Simulation summary

PBEsol on HSE06 geometries run on m-ZrO2, Co_Zr center, charge +2, spin 5/2, about C1 symmetry, nucleus: Zr with 7 O at 2.02 to 2.28 Å, 3.93 Å from the atom with the most spin (remark: a lower, rearranged state exists; the ground state is unsure; another electronic state than HSE06's) finished: Voronoi spin population of the atom = -0.016 electrons